Computed values

V5Se4 [I4/m], Li substituting for V (12-fold site), 1 in 15 by r2SCAN meta-GGA => energy of substitution 0.90 eV
L10 AuCu [No. 123], antimony-for-copper substitution, 1 in 16 by DFT-LDA (remark: doubtful: it includes the strain energy of another functional's geometry) => energy of substitution 0.92 eV
rhombohedral Ta6C3N [No. 146], boron-for-carbon substitution (site 3 of 3), 1 in 12 by rev-vdW-DF2 (remark: doubtful: it includes the strain energy of another functional's geometry) => energy of substitution 0.45 eV
tetragonal TiIrAl5 [No. 123], ruthenium-for-iridium substitution, 1 in 4 by r2SCAN-L (remark: doubtful: it includes the strain energy of another functional's geometry) => energy of substitution 0.67 eV
infinite-layer CaCuO2, sodium-for-copper substitution, 1 in 8 by HSE06 hybrid DFT => energy of substitution -0.98 eV
CaWO4 [I41/a], Mg substituting for W, 1 in 8 by DFT-LDA (remark: doubtful: it includes the strain energy of another functional's geometry) => energy of substitution 10.04 eV
cubic ZrNbV4 [No. 216], hafnium-for-zirconium substitution, 1 in 4 by r2SCAN meta-GGA => energy of substitution -0.18 eV
tetragonal MgAg2Sn [No. 123], lead-for-tin substitution, 1 in 8 by MACE-MPA-0 (machine-learned potential) => energy of substitution 0.34 eV
NiAs-type SnCu [No. 194], vanadium-for-tin substitution, 1 in 16 by AM05 (remark: doubtful: it includes the strain energy of another functional's geometry) => energy of substitution 2.04 eV
rhombohedral CaCr2HfO6 [No. 146], manganese-for-chromium substitution (site 1 of 2), 1 in 8 by r2SCAN meta-GGA => energy of substitution 1.13 eV
tetragonal MgLaY [No. 107], calcium-for-magnesium substitution, 1 in 9 by r2SCAN+SOC (remark: doubtful: it includes the strain energy of another functional's geometry) => energy of substitution 0.49 eV
cubic La3GaO [No. 221], chlorine-for-oxygen substitution, 1 in 8 by r2SCAN meta-GGA (remark: doubtful) => energy of substitution 4.27 eV
orthorhombic In2GaP3 [No. 25], antimony-for-phosphorus substitution (site 4 of 4), 1 in 12 by r2SCAN meta-GGA => energy of substitution 0.85 eV
LaY4Cu5 [P4/mmm], Lu substituting for Y (site 2 of 2), 1 in 16 by r2SCAN meta-GGA => energy of substitution -0.06 eV
trigonal Sc2C [No. 164], sodium-for-scandium substitution, 1 in 18 by MS1 (remark: doubtful: it includes the strain energy of another functional's geometry) => energy of substitution 2.36 eV
orthorhombic LaAuS2 [No. 57], zirconium-for-lanthanum substitution, 1 in 8 by r2SCAN meta-GGA => energy of substitution 3.19 eV
rhombohedral HgZn4SeTe4 [No. 160], aluminum-for-mercury substitution, 1 in 4 by HSE06 hybrid DFT => energy of substitution 0.21 eV
MgLa2Zn4Si3 [C222], Li substituting for Zn (site 1 of 3), 1 in 12 by DFT (PBEsol) => energy of substitution -0.49 eV
RuN2 [Pnnm], Bi substituting for Ru, 1 in 8 by r2SCAN meta-GGA => energy of substitution 2.94 eV
tetragonal SiGe [No. 115], tin-for-germanium substitution (next to 2 Ge and 2 Si), 1 in 32 by PET-MAD-S 1.6 (machine-learned potential) => energy of substitution 0.48 eV
LiMnSb [P4/nmm], Sn substituting for Sb, 1 in 8 by SevenNet-l3i5 (machine-learned potential) => energy of substitution 0.69 eV
Co2AlSi2 [P-3m1], Sb substituting for Co, 1 in 12 by SevenNet-0 (machine-learned potential) => energy of substitution 3.45 eV
orthorhombic GeSi9C2 [No. 25], phosphorus-for-silicon substitution (site 2 of 9), 1 in 36 by r2SCAN meta-GGA => energy of substitution -0.21 eV
orthorhombic Sr2Ni4Ga3Sn [No. 21], iron-for-nickel substitution (site 2 of 3), 1 in 12 by DFT (PBEsol) => energy of substitution 1.08 eV
Ga3AlAs4 [P21], Cd substituting for Ga (site 3 of 3), 1 in 12 by r2SCAN meta-GGA => energy of substitution 0.76 eV
tetragonal HfCo4As2 [No. 136], tin-for-arsenic substitution, 1 in 8 by MACE-MPA-0 (machine-learned potential) => energy of substitution 1.55 eV
1T-SnSe2 [No. 164], zinc-for-tin substitution, 1 in 9 by OFR2 (remark: doubtful: it includes the strain energy of another functional's geometry) => energy of substitution 1.47 eV
Sc5Si3 [P63/mcm], Ca substituting for Sc (8-fold site), 1 in 30 by r2SCAN+SOC => energy of substitution 1.24 eV
orthorhombic CsCuZrSe3 [No. 63], antimony-for-selenium substitution (6-fold site), 1 in 18 by DFT (PBEsol) => energy of substitution 2.34 eV
tetragonal Rh2Pd [No. 139], ruthenium-for-rhodium substitution, 1 in 18 by r2SCAN meta-GGA => energy of substitution 0.02 eV
rock-salt YP [Fm-3m], S substituting for P, 1 in 16 by HSE06 hybrid DFT (remark: doubtful: it includes the strain energy of another functional's geometry) => energy of substitution -1.57 eV
BeCd4Te5 [Cm], Sb substituting for Te (next to 1 Be), 1 in 15 by r2SCAN+SOC (remark: doubtful: it includes the strain energy of another functional's geometry) => energy of substitution 1.61 eV